Formula & Symmetry & System & Method & Remark & Result \\
\hline
H–Si(111) (one Si–H bond per surface Si) & - & band of the rock of CH3 bonded to Si (the higher in wavenumber of 2 such; 3 modes per cell) at the reacting site after the step Si-H* + SiMe3(NMe2) → Si-SiMe3* + HNMe2, 1.2 nm² surface cell & PBEsol & the product may have lower forms & harmonic wavenumber (intensity-weighted mean) 821 cm-1 \\
the reaction Ir(CH2CHCH2)(CO)3* → Ir(CH2CHCH)(CO)3* + H* on Ir(211) precovered with 7.7 NH per nm² & - & 1.82 nm² cell & RPBE//rev-vdW-DF2 & the barrier may be far too high, as the path may not begin at the reactant's lowest pose; the barrier may be far too high, as the top wasn't joined to the reactant; no saddle, as the path falls straight to the products; further bonds break past the saddle & energy of the proposed path's top relative to the gas-phase reactant 1.04 eV \\
Al & Fm-3m & vacancy-mediated migration of Fe, occupying the Al lattice site, associated with a missing Al atom & r2SCAN & not checked against measurements & migration barrier (in all three dimensions) 1.32 eV; top of the highest hop in which the guest moves (above the lowest guest-vacancy pair) 1.32 eV; solute-vacancy binding energy (positive if they attract) 0.00 eV \\
InGaZnO4 (amorphous, low density, 5.24 g/cm³) & - & O atom (bonded to 1 In, 1 Ga and 1 Zn; 3.82 Å from the defect) at an O vacancy (charge +2; the missing O was bonded to 1 In and 2 Ga; nearest metals Ga at 2.0 Å, In at 2.6 Å, Zn at 2.8 Å, Ga at 2.8 Å and Ga at 3.2 Å) & r2SCAN & not checked against measurements; a learned potential made the glass; includes a lasting rearrangement of the glass; without the cell's charged background, about 0.2 eV higher per unit of positive charge; with the core hole its sign may differ & initial-state O 1s binding-energy shift (relative to its element's mean in the defect-free film) -0.11 eV; initial-state O 1s binding-energy shift (relative to the same atom without the defect) -0.01 eV \\
a-In-Ga-O (cation ratio In:Ga = 1:2) & - & O atom (bonded to 2 In and 2 Ga; 3.21 Å from the defect) at an O vacancy holding one H (charge +1; as H on metal; the missing O was bonded to 3 Ga; nearest metals Ga at 1.7 Å, Ga at 1.9 Å, Ga at 2.2 Å, In at 3.2 Å and Ga at 3.7 Å) & r2SCAN & such values missed their lab check; a learned potential made the glass; includes a lasting rearrangement of the glass & quadrupole coupling C_Q of ¹⁷O -2.93 MHz; field-gradient asymmetry η 0.62 \\
ZrHfO4 & Pc & Y_Zr–V_O complex, chemically ordered alloy, most stable configuration at every charge state & r2SCAN & not checked against measurements & lowest principal value of the elastic dipole (positive if it expands the crystal) (charge +1, Fermi level at the valence band top) 3.0 eV; middle principal value of the elastic dipole (positive if it expands the crystal) (charge +1, Fermi level at the valence band top) 6.1 eV; highest principal value of the elastic dipole (positive if it expands the crystal) (charge +1, Fermi level at the valence band top) 9.2 eV \\
amorphous In-Ga-Zn oxide (In:Ga:Zn = 1:4:1) & - & O atom (bonded to 2 Ga and 1 Zn; 3.33 Å from the defect) at interstitial H (charge -1; as H on metal; nearest metals Zn at 1.8 Å, In at 1.9 Å, Ga at 2.9 Å, Zn at 2.9 Å and In at 3.1 Å) & r2SCAN & such values missed their lab check; a learned potential made the glass; usually not the lowest form at this charge & quadrupole coupling C_Q of ¹⁷O 4.79 MHz; field-gradient asymmetry η 0.70 \\
IrSi & Pnma & Ag impurity, chemical-potential range limited by precipitation of the pure elements or by vacancies forming spontaneously, without other compounds as competing phases & PBEsol on r2SCAN geometries & not checked against measurements & equilibrium activation energy of diffusion as an interstitial, from its most stable site (Ir-rich) 2.91 eV; equilibrium activation energy of diffusion as an interstitial, from its most stable site (Si-rich) 4.36 eV \\
β-ZrF4(-111) surface & - & ligand transfer F* + Zn(C2H5)2 → C2H5* + ZnF(C2H5), which hands C2H5 to a top Zr atom (originally bonded to 6 F), 1.80 nm² supercell & rev-vdW-DF2//r2SCAN+rVV10 & r2SCAN+rVV10 missed its lab check on barriers; a lower path may exist; the product has a lower form & overall barrier (largest rise from any state to a later one, desorption included) 2.25 eV \\
HCOOH* → COOH* + H* step on an Rh(111) slab with 2.5 Me-amd per nm² already adsorbed & - & 1.57 nm² cell, Me-amd: N,N'-dimethylacetamidinate & rev-vdW-DF2 & the barrier may be too high, as the path starts above the reactants' lowest state & C-H distance in the transition state (breaking bond) 1.17 Å; magnitude of the transition state's imaginary frequency (rigid slab) 280 cm-1; net Bader charge on the adsorbate in the transition state -0.30 e; zero-point correction to the forward barrier -0.05 eV \\
SnF4 (001) & - & reaction Sn(Me2amd)* + F* + H(Me2amd)(g) → Sn(Me2amd)2* + HF(g) (Me2amd = N,N'-dimethylacetamidinate) at a top Sn atom (originally bonded to 6 F), 1.65 nm² supercell & r2SCAN+rVV10 & not checked against measurements & reaction energy of the ligand's uptake -0.13 eV \\
amorphous Ga-Zn oxide (Ga:Zn = 5:1) & - & O atom (neighbours Ga at 1.82 Å (which has 4 O), Ga at 1.86 Å (3 O), Zn at 1.95 Å (3 O); 2.93 Å from the defect) at an O vacancy (charge 0; the missing O was bonded to 3 Ga; nearest metals Ga at 1.4 Å, Ga at 1.6 Å, Ga at 2.6 Å, Ga at 3.3 Å and Ga at 3.3 Å) & r2SCAN with half a core hole & such values missed their lab check; a learned potential made the glass; includes a lasting rearrangement of the glass & shift of the onset of the O K-edge absorption (relative to the same atom without the defect) -0.32 eV; shift of the centroid of the O K-edge absorption (relative to the same atom without the defect) 0.18 eV \\
wet-etch step in which aqueous F⁻ breaks the Si-N bond of the SiCN cluster model SiF3-N(CH3)2 & - & 1 M etchant, 3 more waters treated explicitly, associative channel & ωB97M-V/SMD//B3LYP-D4 & this method missed its lab check; rough, as its top isn't a saddle; ωB97M-V's Si-N barriers are far below those from measured etch rates & gas-phase electronic part of the Gibbs energy barrier at 25 °C -11.5 kJ/mol; continuum solvation part of the Gibbs energy barrier at 25 °C -11.2 kJ/mol; zero-point part of the Gibbs energy barrier at 25 °C 8.9 kJ/mol; thermal enthalpy part of the Gibbs energy barrier at 25 °C 1.0 kJ/mol; entropic (-TΔS) part of the Gibbs energy barrier at 25 °C 52.5 kJ/mol \\
antipolar Pbca HfO2 (211) slab in vacuum (2 cation layers) & - & indices in the a, b, c = 10.0, 5.2, 5.0 Å setting, adsorbate-free & r2SCAN+rVV10 & not checked against measurements; it may have no barrier to the lower form; only metastable & surface energy (mean of both faces) 1.62 J/m²; energy relative to the bulk monoclinic (P21/c) phase 1155.6 meV per cation; energy above the lowest structure found for this film 42 meV per cation; magnitude of the difference between its faces' vacuum levels 0.00 eV \\
MgO & Fm-3m & Li_Mg, charge -1, atom: O with 5 Mg at 2.04 to 2.07 Å and 1 Li at 2.16 Å, 2.2 Å from the defect & r2SCAN ΔSCF & such values missed their lab check & core-level O 1s binding-energy shift (relative to the perfect crystal) -0.76 eV; initial-state part of the O 1s shift (relative to the perfect crystal) -0.78 eV; final-state (screening) part of the O 1s shift (relative to the perfect crystal) 0.02 eV \\
reaction NiCp(NO)* → Ni(cyclo[CCHCHCHCH])(NO)* + H* on Al/Ni-terminated NiAl(110) precovered with 10.7 H per nm² & - & supercell area of 0.94 nm² & optB88-vdW//rev-vdW-DF2 & the same calculation in rev-vdW-DF2 missed its lab check on clean surfaces' barriers; the barrier may be too high, as the path starts above the reactants' lowest state; the layer rearranges into a higher form than its reference, and a lower one may exist & energy of the transition state relative to the gas-phase reactant 0.25 eV; energy of the transition state less that on the clean surface, both relative to the gas 0.82 eV \\
TiO2 & I41/amd & anatase, [110] tension, other stress components zero & RPBE & the same calculation in r2SCAN missed its lab check; in r2SCAN an instability sets in before the peak & ideal tensile strength (first peak of the true stress) 37.8 GPa \\
reaction H2* → 2 H* on Ta-precovered (15.8 nm⁻²), Al-terminated Al3Ta(110) & - & supercell area of 1.4 nm² & harmonic transition-state theory on r2SCAN+rVV10//rev-vdW-DF2 & the same calculation in rev-vdW-DF2 missed its lab check on clean surfaces' barriers; an adsorbed state may be short-lived; it may split as it lands & log10 of the forward rate constant in s⁻¹ (200 °C) 13.0; log10 of the forward rate constant in s⁻¹ (300 °C) 12.9; log10 of the forward rate constant in s⁻¹ (400 °C) 12.8 \\
4H-SiC(0001), with one H on each top Si atom, after replacing 12.2 H per nm² by Cl & - & removal of one surface atom as CCl4(g), 0.98 nm² cell & HSE06//r2SCAN+rVV10 & not checked against measurements; a rebuilt layer, which a real surface needn't reach; an upper bound; on the hexagonally stacked one of this polytype's two terraces & removal energy (at the easiest site found, with any ligands taken from the surface) 10.41 eV \\
Ga2O3 in the amorphous phase & - & Ga atom (bonded to 5 O; to 4 O without the defect; 2.79 Å from the defect) at an O vacancy holding one H (charge +1; as H on metal; the missing O was bonded to 3 Ga; nearest metals Ga at 1.6 Å, Ga at 2.8 Å, Ga at 3.0 Å, Ga at 3.1 Å and Ga at 3.3 Å) & LAK on r2SCAN geometries & such values missed their lab check; a learned potential made the glass & quadrupole coupling C_Q of ⁷¹Ga 22.3 MHz \\
Al2O3 & - & recoiling Al atom, corundum structure, bonded to 6 O, 190-atom cell at 0 K, kicked about 3° off [000-1], 61° from pointing at a bonded neighbour, on a line that passes 0.2 Å from the Al atom 3.8 Å ahead, one trajectory after a recoil of 15.7 eV & r2SCAN molecular dynamics & - & distance of the struck atom from its site (at 37.72 fs) 2.25 Å; distance of the struck atom from its site (at 53.31 fs) 1.76 Å; distance of the struck atom from its site (at 82.44 fs) 1.07 Å; distance of the struck atom from its site (at 119.94 fs) 0.17 Å; distance of the struck atom from its site (at 182.82 fs) 0.14 Å; distance of the struck atom from its site (at 272.82 fs) 0.04 Å \\
WC & P-6m2 & WC prototype, tensile loading in the [2-1-10] direction at a fixed negative pressure of magnitude 2 GPa, other stresses relaxed, stress and strain referenced to the hydrostatic state & r2SCAN & - & volume change (at 30% tensile strain) 12.2 % \\
AlH2* → AlH* + H* on the Al-terminated D0₂₃ ZrAl3(110) surface & - & - & harmonic transition-state theory on r2SCAN+rVV10//rev-vdW-DF2 & the same calculation in rev-vdW-DF2 missed its lab check on barriers & log10 of the forward rate constant in s⁻¹ (200 °C) 10.6; log10 of the forward rate constant in s⁻¹ (300 °C) 11.1; log10 of the forward rate constant in s⁻¹ (400 °C) 11.5; log10 of the backward rate constant in s⁻¹ (300 °C, per site at unit coverages) 10.5 \\
α-quartz GeO2 & - & Mg_i diffusion, path: the lowest for long-range travel along one line, charge +2 & r2SCAN & not checked against measurements & migration barrier 0.11 eV \\